DFT results

Task: estimate the MACE-MPA-0 (machine-learned potential) result for CdAl4Sb2As2Se (No. 6).
Answer: mixing energy relative to CdAl4As4Se and CdAl4Sb4Se in the R3m structure 21.53 meV atom⁻¹